Calculated properties

| formula | case | functional | remark | (4+/2+) level relative to the valence band maximum [eV] | (4+/2+) level's depth below the conduction band minimum [eV] | (2+/1+) level relative to the valence band maximum [eV] | (2+/1+) level's depth below the conduction band minimum [eV] |
|---|---|---|---|---|---|---|---|
| monoclinic strontium zinc tungstate | V_Zn | HSE06 | The perfect crystal gains by a distortion that a defect or a carrier set off in another calculation, so it is probably unstable at 0 K, and these numbers are for the undistorted form | 1.12 | 3.46 | 1.15 | 3.43 |